First-principles data

| Compound | Symmetry | System | Theory | Calculated photon energy of the first bright exciton (counted from G0W0's gap) [eV] |
|---|---|---|---|---|
| InY2Li3F12 | C2/c, monoclinic | gap: G0W0 | the Bethe-Salpeter equation (on r2SCAN's bands, from G0W0's gap) | 7.90 |